Simulation summary

When Mg6S3Se2Te (P4/mmm) is calculated with SevenNet-l3i5 (machine-learned potential) (remark: without LO-TO splitting), the maximum zone-center phonon frequency (no LO-TO splitting) is 292 cm^-1.